Formula & Space group & Method & G [GPa] & Elastic modulus (E) [GPa] \\
\hline
RaBa₁₂O₆(O₂)₇ & I4/mmm, tetragonal & r2SCAN & 38 & 96 \\